Calculated properties

Task: estimate the DFT-r2SCAN result for La4Ni3Ge8 (Pmm2).
Answer: shear modulus 52.5 GPa, elastic modulus 132 GPa, Poisson's ratio σ 0.25, crystallographic density D_x 7.09 g/cm3, bulk modulus 89.2 GPa and universal anisotropy index (5G_V/G_R + K_V/K_R − 6) 0.12

Task: estimate the r2SCAN+rVV10 result for LaPTe (Pnma).
Answer: shear modulus 32.4 GPa, elastic modulus 81.1 GPa, Poisson's ratio σ 0.25, crystallographic density D_x 5.87 g/cm3, bulk modulus 54.3 GPa and universal anisotropy index (5G_V/G_R + K_V/K_R − 6) 0.58

When Cr3B4 (Immm) is measured, the density is 5.76 g/cm³ (orthorhombic).
Q: What does DFT-r2SCAN give for Cr3B4 (Immm)?
A: The shear modulus is 195 GPa, the elastic modulus is 449 GPa, the Poisson's ratio σ is 0.15, the crystallographic density D_x is 5.77 g/cm3, the bulk modulus is 205 GPa and the universal anisotropy index (5G_V/G_R + K_V/K_R − 6) is 0.59.

Measurements on Co3(PO4)2·8H2O (C2/m) find a density of 2.77 g/cm³ (powder, 298 K).
Q: What does r2SCAN+U+rVV10 give for Co3(PO4)2·8H2O (C2/m)?
A: The shear modulus is 30.2 GPa, the elastic modulus is 76.3 GPa, the Poisson's ratio σ is 0.26, the crystallographic density D_x is 2.91 g/cm3, the bulk modulus is 49.2 GPa and the universal anisotropy index (5G_V/G_R + K_V/K_R − 6) is 0.79.